DFT results

polar orthorhombic (Pca21) Hf$_{0.5}$Zr$_{0.5}$O$_2$ with Y on 6.25% of the cation sites and compensating vacancies on 1.56% of the O sites, (001)-oriented film at -2% biaxial strain, single Hf$_{15}$Zr$_{15}$Y$_2$O$_{63}$ special quasirandom structure
functional: r2SCAN+rVV10
remark: not checked against measurements
mean static dielectric constant at fixed strain: 21.6
out-of-plane static dielectric constant at fixed strain: 24.2
orientationally averaged ε$_∞$: 4.83
κ along the long axis a (static, fixed strain): 18.6
constant-strain static dielectric constant, b-axis component: 21.9
ε$_{33}$^S (static, polar axis c): 24.2

tetragonal niobium trialuminide (Al$_3$Nb) (I4/mmm), Al self-interstitial, Al3Ti-type structure
functional: RPBE + defect scattering theory
remark: not checked against measurements; only the initial slope, as a whole at.% may add far less; may not be converged with the cell's size; a host atom left its site as it relaxed
isotropic average of the dilute-limit defect resistivity per at.%: 77.3 μΩ cm per at.%

unpassivated silicon (100) in the p(2×2) tilted-dimer structure, C atom (bonded to 3 H and C) of intact adsorbed EtOH, surface coverage 0.85 nm⁻²
functional: HSE06 ΔSCF on r2SCAN+rVV10 geometries
remark: not checked against measurements
core-level C 1s binding-energy shift (relative to C bonded to 3 H and C in gaseous EtOH): 0.29 eV

amorphous SiO2 with 4.1 OH per nm², reaction O-H* + Hf(MeCp)2Me(OMe) → O-Hf(MeCp)2(OMe)* + CH4 (Hf(MeCp)2Me(OMe) = methoxo(methyl)bis(methylcyclopentadienyl)hafnium) at a full inhibitor layer of butylphosphonic acid (bound by BuPO3H2 + OH* → PC4H10O3* + H2O; 3.4 per nm²), less one molecule per cell,, 1.45 nm² cell
functional: r2SCAN+rVV10
remark: a spectator ligand has slipped on or left its metal; one patch of a glass that a learned potential made; the slab has a lower form
TS bond length of the reacting H–C pair: 1.37 Å
TS bond length of the reacting Hf–O pair: 3.63 Å
TS bond length of the reacting O–H pair: 1.25 Å
TS bond length of the reacting Hf–C pair: 2.48 Å

HfCl$_4$ adsorbate on a hydroxylated In$_2$O$_3$(111) surface (bixbyite structure) with a bridging OH coverage of 3.4 per nm², adsorbed without dissociation, 0.56/nm²
functional: rev-vdW-DF2//r2SCAN+rVV10
remark: not checked against measurements; at best metastable, as a reacted form is lower in r2SCAN+rVV10; a bond of the surface opens
energy of adsorption, negative when adsorption is favorable: -2.41 eV

zincblende GeSi, B dopant on a Ge site, modeled as ordered, q = -1 defects at 1E20/cm³, no phonon scattering by electrons or holes
functional: HSE06 (partly with r2SCAN force constants) + T-matrix and Boltzmann transport
remark: the same calculation in r2SCAN missed its lab check on dopants that give free carriers; the real, disordered material conducts heat much less well
lattice thermal conductivity κ$_L$ at 300 K in the mass-only approximation for defect scattering: 87.0 W/(m·K)
κ$_{lat}$ at 300 K with the defect modeled as a pure force-constant perturbation: 103 W/(m·K)

O at the coincidence interface of Cu(111) with C-terminated 3C-SiC(-1-1-1), one solute atom per 0.72 nm², matched at 13:9 surface cells, rotated by 13.9°, SiC strained by -1.4% and -1.4%
functional: r2SCAN
remark: not checked against measurements; an idealized interface, with no sites tried inside the SiC
minimum segregation energy over all sites, relative to an interstitial site in bulk Cu (negative if bound): -1.03 eV

dissociation of adsorbed CHCCHCCH into adsorbed CHCCHCC and H on the Al/Ir-terminated IrAl(110) surface
functional: rev-vdW-DF2
remark: this method missed its lab check; a much lower path may exist
E$_a$ from the adsorbed reactant: 1.25 eV

wurtzite GaN with 8.33% Li and 8.33% Ta on the cation sublattice, zero pressure, one Ga$_{40}$Li$_4$Ta$_4$N$_{48}$ SQS
functional: r2SCAN+rVV10
mean Bader charge on Ga atoms: 1.66 e
mean Bader charge on Li atoms: 0.88 e
mean Bader charge on Ta atoms: 2.52 e
mean Bader charge on N atoms: -1.67 e

vacant O site in amorphous In–Ga–Zn oxide (In:Ga:Zn = 1:3:6), sample #7, 154 atoms
functional: DD-PBE0 + transition-state theory with r2SCAN prefactors
remark: a learned potential made the glass; not checked against measurements
activation energy of the defect's diffusivity at charge +2, 100 to 400 °C: 1.89 eV
common logarithm of the pre-exponential diffusion constant D₀ in cm² s⁻¹, charge state +2, 100 to 400 °C: -2.3

beta-gallia, O vacancy, threefold-coordinated O site with two octahedral Ga neighbors, charge state +2, free-carrier scattering neglected, defect concentration 1×10²⁰ cm⁻³, directionally averaged
functional: PBEsol (partly with r2SCAN force constants) + T-matrix and Boltzmann transport
remark: the same calculation in r2SCAN missed its lab check on dopants that give free carriers; the defect's scattering is probably a little low; probably a little high, from the phonon mesh; a lower structure may have been missed; this charge state may not be the stable one
phonon thermal conductivity degradation (T = 300 K): 30 %
increase in thermal resistivity at 300 K: 25 m K/kW

bare Cu(111), reaction Ru(tmm)(CO)3 → Ru(tmm)(CO)2* + CO* (Ru(tmm)(CO)3 = tricarbonyl(trimethylenemethane)ruthenium) at a full inhibitor layer of butylphosphonic acid (bound by BuPO3H2 → PC4H10O3* + ½ H2; 5.4 per nm²), 1.48 nm² cell
functional: optB88-vdW//r2SCAN+rVV10
remark: not checked against measurements; a higher saddle may lie on the way; a surface atom is drawn up, over an unknown barrier; an unconfirmed saddle; the inhibitors move aside, over an unknown barrier
transition-state energy relative to the separated reactants: 2.55 eV
activation barrier from the adsorbed state: 3.04 eV
ΔE$_{TS}$, inhibited minus uninhibited surface, each at its best site: 2.59 eV

cubic iridium (Ir) (Fm$\bar{3}$m), suspended (100)-oriented film, 0.96 nm in thickness,, [001] transport, 5 ML slab, 300 K
functional: PBEsol on rescaled r2SCAN geometries
remark: not checked against measurements
ballistic Landauer conductance per width: 21.6 G₀/nm
ballistic electrical conductance divided by cross-section area: 1.74 ×10¹⁵ S/m²
ballistic conductance per area normalized to the bulk value: 0.847
conductivity ratio σ/σ$_{bulk}$ assuming equal, constant relaxation times: 0.703

the reaction NH3* + I* → NH2* + HI* on Al/Rh-terminated RhAl(110)
functional: r2SCAN+rVV10//rev-vdW-DF2
remark: not checked against measurements
ΔE$_{rxn}$ (species adsorbed separately): 1.86 eV

step in which adsorbed CCHCHCCHCHC and adsorbed O react to give adsorbed CCHCHCCHCC and adsorbed OH on Rh(211)
functional: RPBE//rev-vdW-DF2
energy barrier measured from the isolated adsorbed reactants: 1.51 eV

OSG (SiCOH) with one methyl group per Si atom (modeled as Si$_{22}$C$_{22}$O$_{33}$H$_{66}$), reaction Si-O + HF → Si-F + H-O of one molecule with one Si-O bond, attack at Si bearing 3 O and 1 C, leaving O attached to 2 Si with a bond angle of 135°, at one 1.63 Å bond selected for a low-energy product
functional: r2SCAN on r2SCAN+rVV10 geometries
remark: barely checked against measurements; the glass is a bond-switching model; probably about 0.2 eV too low, to judge by coupled cluster on molecules
ΔE‡ (relative to the separated gas molecule and glass): 0.80 eV
activation energy relative to the molecule's lowest-energy state next to the bond: 0.91 eV